{"formula": "SrPtAs", "sg": "P63/mmc", "case": "-2.4% uniaxial strain along [1-100]", "xc": "PET-OMat-S (machine-learned potential)", "remark": "without LO-TO splitting", "highest Γ-point phonon frequency [1/cm]": 210}
{"formula": "PbZrO3 (lead zirconate)", "sg": "Amm2", "xc": "CHGNet 0.3.0 (machine-learned potential)", "remark": "without LO-TO splitting", "highest Γ-point phonon frequency [1/cm]": 510}